First-principles data

Pd2Au3In [Fddd, no. 70] by HISS → near-Fermi-level density of states (DOS, window half-width ≈ 0.4 eV) 0.235 states/eV per atom
Ca5Zn4Ga(110) slab [P4/mmm, no. 123], 10.2 Å thick layer by LDA → near-Fermi-level density of states (DOS, window half-width ≈ 0.2 eV) 0.742 states/eV per atom
La2SnPbO2 [P4mm, no. 99] by SevenNet-0 (machine-learned potential) → θD^el 169.6 K
Rb2Cu2TiTe4 [C222, no. 21] by r²SCAN → cell parameter a 6.145 angstrom, unit-cell edge length b 14.78 angstrom, c lattice constant 6.143 angstrom